Calculated properties

Within r²SCAN, the (31-1) surface plane of monoclinic Er3Co2Ge4 (C2/m) is found to have a surface energy per unit area of 1.24 J/m^2. The (101) surface of CuInSnSe4 (I-4) was studied in r²SCAN (remark: may be polar), where its surface energy per unit area equals 0.46 J/m^2. Within r²SCAN, the (21-30) surface of DyNiAl (P-62m) (no spin) is found to have a surface energy per unit area of 1.55 J/m^2. The (011) surface plane of orthorhombic BiIn2S4 (Imma) was studied in r2SCAN+rVV10, where its surface energy per unit area equals 0.30 J/m^2. Within r2SCAN+rVV10, the (114) surface plane of tetragonal MgBeSn2P4 (I-4) (remark: may be polar) is found to have a surface energy per unit area of 1.04 J/m^2. Within r²SCAN, the (30-31) surface of YAu2Zn3 (P6/mmm) (remark: perhaps lowered by a distortion) is found to have a surface energy per unit area of 1.24 J/m^2. Within r²SCAN, the (100) surface plane of cubic Bi3Al5O12 (Ia-3d) (remark: may be polar) is found to have a surface energy per unit area of 1.82 J/m^2. Within r2SCAN+rVV10, the (102) surface plane of tetragonal SrCuTeF (P4/nmm) is found to have a surface energy per unit area of 0.50 J/m^2.